First-principles data

[HSE06] 4H-CSi [P63mc, hexagonal], complex of a silicon antisite on the carbon site and a fluorine interstitial, 4H polytype, charge 0, spin 1/2, on the hexagonal site of C, about Cs symmetry, nucleus: Si with 4 C at 1.88 to 1.89 Å, 4.84 Å from the atom with the most spin (remark: this charge is never the stable one; the isotropic part lacks core polarization): smallest-magnitude principal value of the ²⁹Si hyperfine tensor = -11.4 MHz, ²⁹Si A-tensor principal component of second-largest magnitude = -11.9 MHz, ²⁹Si HF tensor principal value A_ii (largest in magnitude) = -20.4 MHz